{"compound": "TiAs2-type HfSb2(101) surface", "method": "r2SCAN", "surface energy per unit area [J/m^2]": 0.89}
{"compound": "La2ThSi2(100) surface", "space_group": "P4/mbm", "method": "r2SCAN+rVV10", "surface energy per unit area [J/m^2]": 1.28}
{"compound": "Cs2CeB6O12(10-11) surface", "space_group": "R-3", "method": "r2SCAN+rVV10", "surface energy per unit area [J/m^2]": 0.37}
{"compound": "B2 ScPd(111) surface", "method": "PBE", "surface energy per unit area [J/m^2]": 1.34}
{"compound": "silver subfluoride (Ag2F)", "space_group": "P-3m1", "system": "(01-12) face", "method": "r2SCAN+rVV10", "surface energy per unit area [J/m^2]": 0.94}
{"compound": "LuAlCO(01-12) surface", "space_group": "R-3m", "method": "r2SCAN", "surface energy per unit area [J/m^2]": 1.48}
{"compound": "RaAuBi(10-14) surface", "space_group": "P63/mmc", "method": "r2SCAN+rVV10", "surface energy per unit area [J/m^2]": 0.64}
{"compound": "1T-NbS2(0001) surface", "method": "PBE", "surface energy per unit area [J/m^2]": 0.01}
{"compound": "KLiPt(001) surface", "space_group": "P4/nmm", "method": "r2SCAN+rVV10", "surface energy per unit area [J/m^2]": 0.26}
{"compound": "YHf2W3Re3(0001) surface", "space_group": "P-3m1", "system": "same facet, different termination", "method": "r2SCAN", "surface energy per unit area [J/m^2]": 2.41}
{"compound": "Yb3SiO(001) surface", "space_group": "Pnma", "method": "r2SCAN+rVV10", "surface energy per unit area [J/m^2]": 1.06}
{"compound": "hP6-WB2(0001) surface", "method": "r2SCAN", "surface energy per unit area [J/m^2]": 4.26}
{"compound": "BaAg2Si2(101) surface", "space_group": "I4/mmm", "method": "PBE", "surface energy per unit area [J/m^2]": 0.74}
{"compound": "PdPb2", "space_group": "Fm-3m", "system": "(110) surface", "method": "r2SCAN+rVV10", "surface energy per unit area [J/m^2]": 0.72}
{"compound": "ordered Mg0.5Hg0.5(221) surface", "space_group": "Pm-3m", "method": "PBE", "surface energy per unit area [J/m^2]": 0.57}
{"compound": "NaPaO3(0001) surface", "space_group": "R-3", "method": "r2SCAN+rVV10", "surface energy per unit area [J/m^2]": 0.36}
{"compound": "A15 Mo3Si", "space_group": "Pm-3n", "system": "(211) surface", "method": "r2SCAN", "surface energy per unit area [J/m^2]": 2.82}
{"compound": "rock-salt ThP(100) surface", "method": "r2SCAN", "surface energy per unit area [J/m^2]": 0.95}
{"compound": "Sr2RhIr3(0001) surface", "space_group": "R-3m", "method": "r2SCAN", "surface energy per unit area [J/m^2]": 1.20}
{"compound": "CsAu2Sn2(100) surface", "space_group": "C2/m", "method": "r2SCAN", "surface energy per unit area [J/m^2]": 0.22}
{"compound": "antiperovskite Ba3SnO", "space_group": "Pm-3m", "system": "(110) surface", "method": "r2SCAN+rVV10", "surface energy per unit area [J/m^2]": 0.65}
{"compound": "ThNi2Si2(103) surface", "space_group": "I4/mmm", "system": "spin-restricted", "method": "PBE", "surface energy per unit area [J/m^2]": 1.45}
{"compound": "LaRu3Si2", "space_group": "P6/mmm", "system": "(10-10) surface", "method": "r2SCAN", "surface energy per unit area [J/m^2]": 2.20}
{"compound": "LaNiSi(001) surface", "space_group": "P4/nmm", "system": "spin-restricted", "method": "r2SCAN+rVV10", "surface energy per unit area [J/m^2]": 0.57}